Computed values

amorphous-phase InGaZnO4, Ga atom (bonded to 5 O; 2.31 Å from the defect) at interstitial H (charge -1; as a hydroxyl; nearest metals Zn at 2.3 Å, Ga at 2.3 Å, Ga at 2.5 Å, Ga at 2.6 Å and Zn at 2.9 Å) by LAK on r2SCAN geometries (remark: such values missed their lab check; a learned potential made the glass; it may ionize in a larger cell; metals trap two of the electrons, and in HSE06 such forms are almost never as stable as charge +1) -> C_Q (e²qQ/h) of ⁷¹Ga -22.1 MHz